At the HSE06 hybrid DFT level, In vacancy decorated with 2 H atoms near the amorphous HfO₂/amorphous In₂O₃ interface (at a depth of 0.8 Å in amorphous In₂O₃ from interface 1) (remark: one site in one model; the glass itself may hold the carrier; involves a charge at which the stack's own anions bond to each other; this method missed its lab check) shows an ε(+1/-1) − E_VBM, a-In₂O₃ of 1.19 eV.